[RPBE+D4] Mn diffusion in bulk Cu (remark: the same calculation in r2SCAN missed its lab check): Em of the substitutional Mn–Cu vacancy pair = 0.77 eV
[RPBE] interfacial diffusion of Mn at the Cu(111)/TaN(0001) coincidence interface with N-terminated WC-type TaN, 4:3 supercell match, relative rotation 30°, with the strain (-0.6% and -0.6%) applied to TaN (remark: the same calculation in r2SCAN missed its lab check; an idealized interface): diffusion barrier of the Mn_CuV_Cu pair along [-101] = 0.74 eV, diffusion barrier of the Mn_CuV_Cu pair along [1-21] = 0.74 eV